K₂SeS₄ (No. 12) | HSE06+D3 | theoretical least direct gap: 1.65 eV | theoretical band gap with spin-orbit coupling: 1.65 eV | density: 2.57 g/cm³ | energy above competing phases: 19 meV/atom
CsRbCa2TiTa2O10 (P21) | DFT (r2SCAN) | theoretical least direct gap: 3.31 eV
Ag₂S (No. 63) | hybrid DFT (HSE06) | theoretical least direct gap: 2.11 eV [expt.: Ag2S (monoclinic, P21/c): band gap = 1.0 eV]
Ti₂SrBa₂O₇ (No. 129) | hybrid DFT (HSE06) | theoretical least direct gap: 3.46 eV | theoretical band gap with spin-orbit coupling: 3.36 eV
WN₂ (No. 227) | DFT (r2SCAN) | theoretical least direct gap: 0.94 eV
RuK₂H₆ (No. 225) | hybrid DFT (HSE06) | theoretical least direct gap: 2.62 eV
In₂ZnGeN₄ (No. 33) | DFT (r2SCAN) | theoretical least direct gap: 0.81 eV
Mo₃Ga₂O₁₂ (No. 148) | r2SCAN+U | theoretical least direct gap: 4.22 eV